Simulation summary

Formula & Symmetry & Case & Functional & Remark & Result \\
\hline
BN & F-43m & Be on B's site next to a vacancy of N, charge 0 & r2SCAN & such values missed their lab check & average change in nitrogen 1s binding energy from its perfect-crystal value for 3 atoms 2.0 Å from the defect center (initial-state approximation) -1.04 eV; average change in nitrogen 1s binding energy from its perfect-crystal value for 6 atoms 2.6 Å from the defect center (initial-state approximation) 0.24 eV; average change in nitrogen 1s binding energy from its perfect-crystal value for 3 atoms 3.2 Å from the defect center (initial-state approximation) 0.31 eV \\
AlN & - & complex of carbon substituting for nitrogen and germanium substituting for aluminum (C_N–Ge_Al), in the q = -2 charge state & r2SCAN & such values missed their lab check & average change in nitrogen 1s binding energy from its perfect-crystal value for 2 atoms 2.5 Å from the defect center (initial-state approximation) -1.19 eV; initial-state ΔEB(N 1s), defective minus perfect crystal, for a single atom 3.0 Å from the defect centre (lower signed value of 2 site types there) -2.20 eV; initial-state ΔEB(N 1s) w.r.t. perfect crystal (one atom at r = 3.0 Å from defect center, higher-valued of 2 site types at this r) -0.93 eV; average change in nitrogen 1s binding energy from its perfect-crystal value for 2 atoms 3.3 Å from the defect center (initial-state approximation) -0.88 eV; initial-state N 1s core-level binding energy shift relative to the pristine crystal for an atom 4.9 Å from the defect center -1.32 eV; average change in nitrogen 1s binding energy from its perfect-crystal value for 2 atoms 5.3 Å from the defect center (initial-state approximation) -1.21 eV \\